CoCu3 (Pmmm), (110) surface, 6.1 Å film; BLYP (remark: doubtful: it includes the strain energy of another functional's geometry); surface energy γ: 1.20 J/m²
alpha-quartz silicon dioxide (0001) (P3_221), 7.3 Å thick film; LDA (remark: doubtful: it includes the strain energy of another functional's geometry); surface energy γ: 2.48 J/m²; vs experiment: SiO2 (quartz, P3121): mean surface energy 0.78 J/m² (powder)